Task: estimate the LDA on r²SCAN+rVV10 geometries result for a freestanding (001)-oriented monoclinic ZrO₂ (P21/c) thin film with a thickness of 6 cation layers (adsorbate density 2 HF/27 Å² on each face) (remark: not checked against measurements).
Answer: surface energy (mean of both faces, relative to the crystal and free HF at 0 K) -0.88 J/m², excess energy over the bulk monoclinic (P21/c) polymorph and free HF molecules at 0 K -245.1 meV per cation and [E(slab + n HF) − E(bare slab) − n E(HF)]/n -2.276 eV

Task: estimate the r²SCAN on r²SCAN+rVV10 geometries result for a freestanding (100)-oriented Hf₀.₅Zr₀.₅O₂ thin film 6 cation layers thick, cut from the ferroelectric orthorhombic Pca2_1 phase (P ∥ c, alternating Hf/Zr planes, 2 NH₃(ads)/26 Å² on each face) (remark: not checked against measurements).
Answer: surface energy (mean of both faces, relative to the crystal and free NH3 at 0 K) 0.55 J/m², excess energy over the bulk monoclinic (P21/c) polymorph and free NH₃ molecules at 0 K 200.7 meV per cation, energy of the parent bulk crystal relative to the bulk monoclinic (P21/c) phase 54.6 meV per cation and [E(slab + n NH₃) − E(bare slab) − n E(NH₃)]/n -0.836 eV